First-principles data

chlorinated α-Al2O3(0001), with 5.1 terminal Cl and 5.1 bridging OH per nm², surface Al atom (bonded to 3 O, and to N of the adsorbate; 2.2 Å below the adsorbate-free surface's top heavy atom) beside the adsorbed product of the step O-H* + Zr(NMe2)4 → O-Zr(NMe2)3* + HNMe2, coverage 0.73 per nm² by r²SCAN ΔSCF on r²SCAN+rVV10 geometries (remark: its lab check passed, but had no case like this; its calibration, in a metal, may not carry over; the product may have lower forms) -> core-level Al 2p3/2 binding energy (from the vacuum level of the adsorbate-free surface, calibrated to one measured line) 81.06 eV
Ta4N3 in I4/mmm, interstitial W, vacancy-ordered rock-salt structure by optB86b-vdW on r²SCAN geometries (remark: not checked against measurements) -> solution energy (against bulk W) 8.80 eV
GaF3(01-12) at its fivefold site, reaction Ga(acnac)2* + F* → Ga vacancy + GaF(acnac)2(g) (acnac = 4-iminopent-2-en-2-olate) at a top Ga atom (originally bonded to 5 F), 2.01 nm² cell by ωB97M-V//r²SCAN+rVV10 (remark: not checked against measurements; a state may be metastable) -> desorption energy of the etch product 4.57 eV
SiH2 on Si-precovered (14.8 nm⁻²), Si-terminated Mo3Si(110), 1.35 nm² of surface per periodic cell by r²SCAN+rVV10//rev-vdW-DF2 (remark: the same calculation in rev-vdW-DF2 missed its lab check on clean surfaces; the surface itself rearranges; an adsorbed state may be short-lived; the layer has a lower arrangement that the search missed) -> formation energy (against SiH4(g) and H2(g)) -0.59 eV, change in adsorption energy from the clean surface (positive if weaker) 0.45 eV
amorphous In-Ga-Zn oxide (In:Ga:Zn = 1:4:1), Ga atom (bonded to 5 O; 3.31 Å from the defect) at interstitial H (charge -1; as a hydroxyl; nearest metals Zn at 2.7 Å, In at 2.7 Å, In at 3.1 Å, Zn at 3.2 Å and Ga at 3.3 Å) by r²SCAN (remark: not checked against measurements; a learned potential made the glass; metals trap two of the electrons, and in HSE06 such forms are almost never as stable as charge +1; without the cell's charged background, about 0.2 eV higher per unit of positive charge; with the core hole its sign may differ) -> initial-state Ga 1s binding-energy shift (relative to its element's mean in the defect-free film) -0.49 eV, initial-state Ga 1s binding-energy shift (relative to the same atom without the defect) 0.20 eV
trigonal LN, H_i defect by DD-RSH-CAM (remark: a lower state may be missing; the carriers may be the host's own; a charge may not be stable; not checked against measurements) -> transition level below conduction band (0/-1) 0.44 eV
niobium diboride in P6/mmm, Rh_B defect by optB86b-vdW on r²SCAN geometries (remark: not checked against measurements) -> solution energy (against bulk Rh and bulk B) 1.78 eV
HfN in Fm-3m, Cl trapped at a vacancy of Hf, Cl next to 6 N and 4 Hf by r²SCAN -> shortest Cl-N distance 2.32 Å, shortest Cl-Hf distance 2.72 Å, distance of Cl from the nearest ideal Hf site (a vacated one) 0.46 Å
β-Si3N4(0001) with NH2 and NH coverages of 6.0 and 6.0 nm⁻², band of the antisymmetric C-H stretch of CH2 bonded to C and N (mixed with the C-H stretch of CH3 bonded to N; 2 modes per cell) at the reacting site after the step N-Hf(NH2)(NEtMe)2* + NH3 → N-Hf(NH2)2(NEtMe)* + HNEtMe (earlier: Hf(NEtMe)4 binds at N-H and loses NEtMe as HNEtMe, then NH3 replaces the grafted group's NEtMe with NH2, releasing HNEtMe), cell covering 1.5 square nanometres by GGA-PBEsol (remark: not checked against measurements; the product may have lower forms) -> infrared intensity (per cell, field normal to the surface) 25 km/mol
hafnium zirconate in Pc, nearest-neighbor W_Hf–O_i pair, polar orthorhombic phase, Hf and Zr in alternate (001) planes, charge +1, spin 1/2, about C1 symmetry, nucleus: W with 7 O at 1.91 to 2.10 Å, part of the defect, 1.95 Å from the atom with the most spin by HSE06 (remark: this charge is never the stable one) -> net spin on the atom (in its Voronoi cell) -0.030 electrons, net s spin on the atom (in its PAW sphere) -0.012 electrons, net p spin on the atom (in its PAW sphere) -0.001 electrons, net d spin on the atom (in its PAW sphere) -0.030 electrons, net f spin on the atom (in its PAW sphere) -0.001 electrons
SiH3CH3* → CH3* + SiH3* over NiSi(111) terminated by Ni and Si, Cl precoverage 6.9 nm⁻², 1.16 nm² of surface per periodic cell by r²SCAN+rVV10//rev-vdW-DF2 (remark: not checked against measurements; the layer rearranges into a higher form than its reference, and a lower one may exist) -> reaction energy (each species adsorbed separately) -0.17 eV
interstitial H atom beneath the Mo(100) surface, H in its lowest-energy position at 2.15–4.3 Å depth, 1.3 atoms nm⁻² by r²SCAN+rVV10 on rescaled rev-vdW-DF2 geometries (remark: the same calculation in rev-vdW-DF2 missed its lab check on pure metals) -> energy relative to H on the surface 1.26 eV